Formula  System  Method  Remark  Eb relative to 2 free F atoms (positive if bound), EF at the VBM of a-HfO₂ [eV]  Energy released on binding 2 free F atoms, for EF at mid-gap of amorphous HfO₂ [eV]
O vacancy with 2 added F atoms near the amorphous HfO₂/amorphous SiO₂ interface  5.5 Å into the amorphous HfO2 from interface 1  r2SCAN  one site in one model; a lower structure may be missing; not checked against measurements  6.28  10.73